Co2Sb3As (P-1, triclinic) by r²SCAN -> formation energy -0.1 eV per atom
K2PdTe2 (Immm) by the study of doping limits (r²SCAN+rVV10, against HSE06's band edges) -> p-type doping limit above the valence-band top -0.98 eV, n-type doping limit below the conduction-band bottom -0.58 eV
InVF3 (Pm-3m, cubic) by r²SCAN+rVV10 -> density 5.15 g/cm³, energy above competing phases 106 meV/atom, cohesive energy 4.57 eV/atom
Bi23CuAl8O48 (P1, triclinic) by r²SCANh -> net magnetic moment 0.0 μB per atom
CaZn2As2 (P-3m1, trigonal) by r²SCAN+rVV10 -> formation energy -0.8 eV per atom
La2ThScNi4 (Pm, monoclinic) by r²SCAN -> formation energy -0.3 eV per atom
K2GaAlSe4 (I-42m, tetragonal) by the study of doping limits (r²SCAN, against HSE06's band edges) -> n-type doping limit below the conduction-band bottom 1.38 eV
MnFe5Ge3 (P-31m, trigonal) by r²SCAN -> shear modulus 30 GPa, Young's modulus 83 GPa